## Ca6BiS2ClF10 (space group I4mm), (103) surface
r²SCAN+rVV10 results
surface energy: 0.73 J/m2

## rhombohedral MoO2F2 (0001) surface (space group R32)
r2SCAN meta-GGA results
surface energy: 0.02 J/m2